According to r²SCAN+SOC, a (001) slab of cubic BaCuSi [No. 198] (thickness t = 6.5 Å) (remark: doubtful: it includes the strain energy of another functional's geometry) has a surface energy γ of 0.7 J/m2.
According to PET-OMat-S (machine-learned potential), a (110) slab of monoclinic Ca2PtAs2 [No. 12] (thickness t = 7.9 Å) has a surface energy γ of 0.8 J/m2.
According to PBEsol, a thin (100)-oriented layer of InP (thickness ~14 Å, Sb replacing the outermost P atoms) has an E_vac − E_VBM of 4.2 eV.
At the LDA level, the v_Se (q = 0) defect in orthorhombic ordered W0.25Mo0.75S1.5Se0.5 [No. 44] (24-atom supercell, referenced to the pure elements) (remark: doubtful: it includes the strain energy of another functional's geometry) shows a defect formation energy of 3.2 eV.
At the HSE06 level, the Ga_V defect in InVO4-V (1/4 substitution) shows a substitutional energy of 6.3 eV.
At the HSE06 level, a (100) slab of tetragonal Na2CrO4 [No. 121] (thickness t = 8.3 Å) shows an electron affinity (EA) of 3.6 eV.
According to HSE06, a (100) slab of tetragonal MgY2Se3 [No. 139] (thickness t = 7.9 Å) (remark: doubtful: it includes the strain energy of another functional's geometry) has a surface energy γ of 0.9 J/m2.
At the HSE06 level, a (110) slab of tetragonal TiRu5Si4 [No. 123] (thickness t = 8.3 Å) (remark: doubtful: it includes the strain energy of another functional's geometry) shows a surface energy γ of 2.0 J/m2.
According to rVV10, a 2D sheet of monoclinic ordered W0.6Mo0.4S2 [No. 8] (1L) has an E_vac − E_VBM of 6.0 eV.
According to PBEsol+D3(BJ), monoclinic CaMgCu4Si2Se6Te2 [No. 8] (remark: doubtful: it includes the strain energy of another functional's geometry) has a formation energy from the elements of -0.4 eV/atom.
According to PBEsol+U+SOC, monoclinic CsRb2Cr3Se6 [No. 8] has a largest on-site spin moment of 3.331 μ_B and a maximum absolute m_orb over all atomic sites of 0.007 μ_B.
At the HISS+SOC level, a (100) slab of tetragonal CaRhSiN [No. 129] (thickness t = 5.8 Å) shows a theoretical band gap of 0.0 eV.